crystal; space group; system; functional; remark; result
bare amorphous InGaZnO4; -; F atom (bonded to Zn and Ga of the surface) of reacted CF2 (split into CF (on Ga and O) and F (on Ga and Zn)), coverage 0.86 per nm²; HSE06 ΔSCF on r2SCAN+rVV10 geometries; "its lab check passed, but had no case like this; one small patch, and a learned potential made the glass; other products may be lower"; fluorine 1s ionisation energy referred to the adsorbate-free surface's vacuum level after calibration against a single measured line 690.15 eV
amorphous indium gallium zinc oxide with an atomic ratio of In:Ga:Zn = 1:2:1; -; "O atom (bonded to 2 In and 1 Zn; 3.26 Å from the defect) at an O vacancy (charge 0; the missing O was bonded to 3 Ga; nearest metals Ga at 1.6 Å, Ga at 1.6 Å, Ga at 2.4 Å, Ga at 3.2 Å and Zn at 3.4 Å)"; LAK on r2SCAN geometries; "such values missed their lab check; a learned potential made the glass"; oxygen-17 quadrupolar coupling C_Q 4.96 MHz
O impurity at the (10-11) symmetric tilt boundary with [1-210] tilt axis in hexagonal close-packed Ru; -; 1 solute atom per 0.66 nm²; r²SCAN; only its sign was checked against measurements; "change in ideal work of separation per segregant atom, Rice-Wang thermodynamic model, segregant at its most favourable site on either fracture surface (negative if embrittling) -3.39 eV; segregation-induced change in ideal work of fracture per unit area, solute at its most stable site on either fracture surface -0.83 J m⁻²"
4H-carborundum; -; F_{C}, 4H polytype, hexagonal (h) C site, neutral, 1 unpaired electron, F relaxed off the site, 1e20 defects/cm³, averaged over directions; r2SCAN + T-matrix and Boltzmann transport; "this method missed its lab check; leaves out scattering by the defect's spin or reorientation; may not be converged in the phonon mesh; rough, as a distortion around the defect is nearly unstable"; "κ_L reduction at 300 K 65 %; defect-induced thermal resistivity at 300 K 4.2 m K/kW"
porous OSG (SiCOH) with CH3/Si = 2/3 (Si27C18O45H54 cell); -; reaction Si-CH3 + H2 → Si-H + CH4 of one molecule with one Si-CH3 bond, one site picked for a low-lying TS, d(Si–C) = 1.84 Å, attacked Si bound to 3 O + 1 C, leaving C to 3 H + 1 Si, ∠Si–C–X = 110°, 111°, 111°; r2SCAN+rVV10; "this method missed its lab check on reaction energies; the glass is a bond-switching model"; "Gibbs free energy of reaction at 25 °C with the byproduct released to the gas phase and each gas at 1 bar 0.02 eV; Gibbs free energy of reaction at 400 °C with the byproduct released to the gas phase and each gas at 1 bar -0.02 eV; Gibbs free energy of reaction at 900 °C with the byproduct released to the gas phase and each gas at 1 bar -0.02 eV"
H3O⁺-assisted cleavage of the Si–O bond by H3PO4 in water for the Si(OH)3-OSi(OH)3 cluster model of SiO2; -; 3 additional explicit water molecules, 1 M preassociated etchant, associative pathway; LC-ωPBE-D3(BJ)/SMD//B3LYP-D4; "this method missed its lab check; the change with temperature is unreliable"; "log10 of the reaction rate per bond in 1/s from the Eyring equation at 80 °C with the preassociated etchant complex at 1 M 2.1; log10 of the reaction rate per bond in 1/s from the Eyring equation at 160 °C with the preassociated etchant complex at 1 M 1.9"
(120) twin boundary in the monoclinic phase of ZrO2; -; -; r²SCAN; from thin grains and few k-points, so it can be tenths of an eV off; "highest filled level measured from the bulk valence band maximum 0.07 eV; lowest unoccupied level with respect to the bulk conduction band bottom 0.10 eV"
amorphous In-Ga-Zn oxide (In:Ga:Zn = 1:3:2); -; O atom (neighbours Ga at 1.95 Å (which has 5 O), Zn at 1.96 Å (4 O), Zn at 2.00 Å (4 O), In at 2.20 Å (5 O)), defect-free, quenched sample 3; LAK ΔSCF on r2SCAN geometries; "not checked against measurements; a learned potential made the glass"; core-electron binding energy shift ΔCEBE of O 1s from the O mean in the defect-free film 0.04 eV
HF(ads) on NbSi2(10-12) with Si termination; -; -; RPBE//rev-vdW-DF2; the same calculation in rev-vdW-DF2 missed its lab check; chemisorption or physisorption energy (negative if bound) -0.06 eV
MgO; Fm-3m; interstitial Mn; HSE06; "a lower state may be missing; this method missed its lab check on levels"; "E_ZPL (electron capture, initial charge +2) 3.30 eV; structural relaxation energy after a defect of charge +2 captures an electron 1.26 eV; average phonon energy for electron capture in charge state +2 68 meV; lower-bound Huang-Rhys factor for capture of an electron by the defect with charge +2 18.6; classical energy barrier to non-radiative electron capture by the defect in charge state +2 0.82 eV; PL peak position for radiative electron capture by the +2 charge state 2.04 eV"
methylated amorphous SiO2 with 2.8 Si-CH3/nm² and 1.4 OH/nm² (model of SiOCH); -; reaction O-H* + Ru(tmm)(CO)3 → O-Ru(CO)3(tmm·H)* (Ru(tmm)(CO)3 = tricarbonyl(trimethylenemethane)ruthenium), surface cell area 1.45 nm²; rev-vdW-DF2//r2SCAN+rVV10; "r2SCAN+rVV10 missed its lab check on barriers; one patch of a glass that a learned potential made; the saddle may be that of another motion; the slab may have a lower form"; "E_TS − E_IS, with the adsorbed state as initial state (IS) 1.01 eV; apparent activation energy relative to the separated reactants 0.47 eV"
bond cleavage in MoO(NH2)Cl3* yielding MoO(NH)Cl3* and H* on the Mo/N-terminated (001) facet of β-phase Mo2N; -; -; harmonic transition-state theory on r2SCAN+rVV10//rev-vdW-DF2; the same calculation in rev-vdW-DF2 missed its lab check on barriers; "base-10 logarithm of the forward reaction rate constant in s⁻¹ at 200 °C -2.7; base-10 logarithm of the forward reaction rate constant in s⁻¹ at 300 °C 0.1; base-10 logarithm of the forward reaction rate constant in s⁻¹ at 400 °C 2.1; log10 of the reverse rate constant in s⁻¹ at 300 °C, per site at unit coverages 0.6"
atomic Cl adsorbed on Al-terminated θ-CuAl2(001) precovered with 9.6 Cl per nm²; -; supercell area of 1.46 nm²; rev-vdW-DF2; "the surface itself rearranges; an adsorbed state may be short-lived; the layer has a lower arrangement that the search missed; may include a further rebuilding of the surface"; d(Cl_ads–Al_surf), shortest 2.13 Å
the Σ9 (111)/(-1-15)[1-10] asymmetric tilt grain boundary in fluorite NiSi2; -; -; PBEsol; "not checked against measurements; a lower structure may exist"; grain boundary energy 0.848 J m⁻²
amorphous In-Zn oxide (In:Zn = 1:1); -; Zn atom (bonded to 4 O at 1.92 to 2.04 Å), defect-free, quenched sample 1; r2SCAN with semicore states; "such values missed their lab check; a learned potential made the glass"; electric quadrupole interaction constant C_Q(⁶⁷Zn) 18.7 MHz
Br loss from CH3Br* to give CH3* and Br* on the Si-terminated (10-11) facet of hexagonal-phase MoSi2; -; -; r2SCAN+rVV10//rev-vdW-DF2; "not checked against measurements; the surface itself rearranges"; reaction energy at infinite separation of the adsorbed species -2.12 eV